Computed values

cyclo[CH(SiI₂)CHCHCHCH] ring adsorbed on the Si-terminated TiSi₂(111) surface (C54 structure) | rev-vdW-DF2 (remark: this method missed its lab check) | formation energy (against HI(g), SiH4(g), CH4(g) and H2(g)) 3.12 eV
interstitial proton attached to O at the 180° domain wall lying in the (010) plane of the polar o-phase (Pca2₁) of Hf₀.₅Zr₀.₅O₂, wall propagation by O passage through the cation plane, tetragonal mode flipped with zero polar-layer shift (local Pbca stacking), (001)-layered cations, defect charge +1, 3-fold O site at (0.25, 0.75, 0.25) of the nonpolar prototype cell, areal defect density 1/(53 Å²) | HSE06 on r²SCAN+rVV10 geometries (remark: not checked against measurements; uncorrected for its images' field, which can attract the wall) | barrier for the wall to step through the defect (easier direction) 0.803 eV | barrier for the wall to step through the defect (harder direction) 0.862 eV | highest overall climb for the wall to pass the defect (easier direction) 0.948 eV | highest overall climb for the wall to pass the defect (harder direction) 0.967 eV
the reaction N(CH3)3* → CH3N(CH2)CH3* + H* on Al/Ni-terminated NiAl(110) | harmonic transition-state theory on RPBE//rev-vdW-DF2 | log10 of the forward rate constant in s⁻¹ (200 °C) -2.1 | log10 of the forward rate constant in s⁻¹ (300 °C) 0.5 | log10 of the forward rate constant in s⁻¹ (400 °C) 2.3 | log10 of the backward rate constant in s⁻¹ (300 °C, per site at unit coverages) 6.0 | log10 of the reaction probability per collision from the gas (300 °C) -15.8
zinc-blende aluminum arsenide (space group F-43m, #216), Znᵢ defect, 1×10²⁰ cm⁻³ of defects in the +2 charge state, neglecting phonon-carrier scattering | r²SCAN + T-matrix and Boltzmann transport (remark: this method missed its lab check on dopants that give free carriers; the defect's scattering is probably a little low) | mean phonon-defect scattering rate (0.5 THz) 0.015 ns⁻¹ | mean phonon-defect scattering rate (1 THz) 0.33 ns⁻¹ | mean phonon-defect scattering rate (1.5 THz) 3.1 ns⁻¹ | mean phonon-defect scattering rate (2 THz) 34 ns⁻¹ | mean phonon-defect scattering rate (3 THz) 82 ns⁻¹ | mean phonon-defect scattering rate (4 THz) 80 ns⁻¹
gaseous CHClBr⁻, anion of: bromochloromethyl radical | ωB97M-V//ωB97X-D3(BJ) | ground-state spin multiplicity 1
amorphous oxide with a metal composition of In:Ga:Zn = 2:1:1, Zn atom (bonded to 4 O at 1.95 to 2.26 Å), sample 3, generated by quenching, no defect introduced | r²SCAN with semicore states (remark: such values missed their lab check; a learned potential made the glass) | quadrupole coupling C_Q of ⁶⁷Zn 23.6 MHz
Ru(EtCp)(dmpd) adsorbed on Ru(0001), dmpd: 2,4-dimethylpentadienyl | detailed balance with unit sticking on rev-vdW-DF2 (remark: this method missed its lab check on binding energies; an adsorbed state has a lower form, perhaps behind a barrier) | log10 of the desorption rate constant in s⁻¹ (200 °C) 1.3 | log10 of the desorption rate constant in s⁻¹ (300 °C) 4.0 | log10 of the desorption rate constant in s⁻¹ (400 °C) 6.0
Si-terminated tetragonal MoSi₂(112) surface with one Si atom at 4.4 Å depth replaced by P | BEEF-vdW on rescaled rev-vdW-DF2 geometries (remark: the same calculation in rev-vdW-DF2 missed its lab check on pure metals) | substitution energy (P taken from gaseous PH3 minus 3/2 H2, Si returned to solid Si) -0.10 eV
the aqueous cleavage of the Si-C bond of Si(OSiH3)2(OH)-CH3 (a cluster model of a low-k organosilicate) by OH⁻, 3 further explicit waters, etchant at 1 mol/L, associative path | ωB97M-V/SMD//B3LYP-D4 (remark: this method missed its lab check) | electronic energy of the reactant complex relative to the separated reactants -83.2 kJ/mol | electronic energy of the first transition state relative to the separated reactants (Si-O forms and H transfer) -28.2 kJ/mol | electronic energy of the intermediate relative to the separated reactants (adduct) -64.6 kJ/mol | electronic energy of the second transition state relative to the separated reactants (Si-C breaks and H transfer) 58.6 kJ/mol | electronic energy of the product complex relative to the separated reactants -166.1 kJ/mol
elementary step SiC* -> C* + Si* on the Mo(321) surface | harmonic transition-state theory on r²SCAN+rVV10//rev-vdW-DF2 (remark: the same calculation in rev-vdW-DF2 missed its lab check on barriers) | log10 of the forward rate constant in s⁻¹ (200 °C) 4.8 | log10 of the forward rate constant in s⁻¹ (300 °C) 6.2 | log10 of the forward rate constant in s⁻¹ (400 °C) 7.2 | log10 of the backward rate constant in s⁻¹ (300 °C, per site at unit coverages) 6.4
one Co atom on a free-standing InSe monolayer missing one Se atom from its upper face | rev-vdW-DF2 on r²SCAN+rVV10 geometries (remark: the same calculation in r2SCAN+rVV10 missed its lab check) | binding energy (at its deepest site, against the free atom, positive if bound) 4.50 eV | energy relative to the free atom (at the transition state for passing through) -2.48 eV
InGaZnO₄ (amorphous, low density, 5.53 g/cm³), O atom (bonded to 1 In and 2 Ga at 1.83 to 2.08 Å), sample 8, generated by quenching, no defect introduced | HSE06 on r²SCAN geometries (remark: such values missed their lab check; a learned potential made the glass) | quadrupole coupling C_Q of ¹⁷O 5.04 MHz
vacuum-separated HfO₂ (-111) slab containing 8 cation layers and constructed from the monoclinic structure (space group P21/c), clean slab | PBEsol on r²SCAN+rVV10 geometries (remark: not checked against measurements) | surface energy (mean of both faces) 1.18 J/m² | energy relative to the bulk monoclinic (P21/c) phase 199.9 meV per cation | magnitude of the difference between its faces' vacuum levels 0.00 eV
added In atom in a-SiO₂, defect charge 0, energetically preferred site of each cell, arithmetic mean over cells | r²SCAN (remark: a learned potential made the glass) | Bader charge of In 0.15 e | net spin moment 1 μB
substitutional C on the O site in the Ti₃AlC(001)/m-HfO₂(001)/Ti₃AlC(001) metal–insulator–metal stack, N = 7.5×10¹³ cm⁻², 1.5 Å from the electrode's outermost plane at interface 1, site with 2 Hf and 1 Ti bonds | PBEsol (remark: one site in one model; the defect moves or rebonds away from this site) | number of Bader electrons that the electrode gains from the defect -1.16 | Bader charge of the C atom -2.17 e
the reaction CF2C(O)O* → CFC(O)O* + F* on Cu(111) | optB88-vdW//rev-vdW-DF2 (remark: the same calculation in rev-vdW-DF2 missed its lab check) | activation barrier from the adsorbed reactant 0.66 eV
elementary step CH₂N* + * → HCN* + H* on tetragonal WSi₂(112) with Si termination | harmonic transition-state theory on rev-vdW-DF2 (remark: this method missed its lab check on barriers; the barrier may be too low, as DFT didn't follow the whole path) | log10 of the forward rate constant in s⁻¹ (200 °C) 1.0 | log10 of the forward rate constant in s⁻¹ (300 °C) 3.1 | log10 of the forward rate constant in s⁻¹ (400 °C) 4.7
NbSi₂ (niobium disilicide) (space group P6₂22, #180), free-standing (0001) slab, 0.44 nm thick,, 2 ML thick | r²SCAN | density of states at the Fermi level 0.519 states/(eV atom)
the Σ33 (441)[1-10] symmetric tilt grain boundary in fcc Rh | PBEsol (remark: not checked against measurements; a lower structure may exist; the cut leaves faces that lie above the crystal's plain ones; may depend on the cell's size) | work of separation 4.56 J/m²
hydrogen-terminated (100) surface of Si₀.₅Ge₀.₅ in the 2×1 reconstruction, each dimer atom singly capped, following adsorption of 19.6 oxygen atoms per square nanometer, 1.23 nm² surface cell | r²SCAN+rVV10 (remark: a rebuilt layer, which a real surface needn't reach; one random arrangement of the alloy; this method missed its lab check on level shifts) | highest occupied level of the slab's upper half (relative to vacuum) -5.16 eV | lowest unoccupied level of the slab's upper half (relative to vacuum) -3.69 eV
Sn₂NaAs₂ (space group R-3m, #166), structure optimized with r2SCAN | HSE06 (remark: without dispersion, so weakly bound layers or chains may lie too far apart) | mean Fermi velocity 5.70 ×10⁵ m/s
the gas-phase reaction Se(NCO)2 → Se(NCO) + NCO | ωB97M-V//PBE0-D3(BJ) (remark: not checked against measurements) | bond dissociation enthalpy at 298 K 246.0 kJ/mol | Gibbs energy of reaction at 298 K and 1 bar 201 kJ/mol | Gibbs energy of reaction at 500 K and 1 bar 168 kJ/mol | Gibbs energy of reaction at 700 K and 1 bar 135 kJ/mol
pristine RuAl(110), F atom (bonded to Al and Ru of the surface) of adsorbed atomic F, adsorbate coverage of 1.00 per nm² | r²SCAN ΔSCF on r²SCAN+rVV10 geometries (remark: not checked against measurements) | core-level F 1s binding-energy shift (relative to F bonded to H in gaseous HF, after adding the adsorbate-free surface's work function) -5.32 eV | initial-state part of the F 1s shift (relative to F bonded to H in gaseous HF, after adding the adsorbate-free surface's work function) 0.03 eV | final-state (screening) part of the F 1s shift (relative to F bonded to H in gaseous HF, after adding the adsorbate-free surface's work function) -5.35 eV
electron-attachment-induced cleavage of vapor-phase CFClBrI into neutral CFClI and the atomic bromine anion | r²SCAN-D4//ωB97X-D3(BJ) (remark: not checked against measurements) | thermochemical threshold energy at 0 K -0.98 eV